triclinic Ag$_{2}$InGaSeTe$_{3}$ [P1] / PBEsol+D3(BJ) (remark: doubtful: it includes the strain energy of another functional's geometry) / E$_{mix}$ (ref. Ag$_{2}$Ga$_{2}$SeTe$_{3}$ and Ag$_{2}$In$_{2}$SeTe$_{3}$, both C2): 1.342 meV per atom